Calculated properties

[r²SCAN] Cu (No. 225), Ag_Cu + N_i defect complex, 108-site supercell, pair separation 2.20 Å, 4 common host neighbors, N coordinated by 5 Cu (remark: not checked against measurements): binding energy (positive for attraction) = -0.428 eV